Calculated properties

Within DFT (PBE), tetragonal PbTiO3 (P4mm) (+3.6% uniaxial strain along [001]) is found to have a mean strain normal to the load axis of -0.616 %.

monoclinic PtPdBr4 (#7) was studied in DFT-LDA (remark: doubtful), where its hole effective mass m_h* harmonically averaged over directions equals 0.342 m0.

cubic ScAs (#225) (using the ScP cell parameters) was studied in DFT-LDA, where its density of states within about 0.2 eV of the Fermi energy equals 0.139 states/eV per atom.

trigonal TiZrHfO6 (#156) was studied in DFT (PBEsol), where its hole effective mass m_h* harmonically averaged over directions equals 0.698 m0.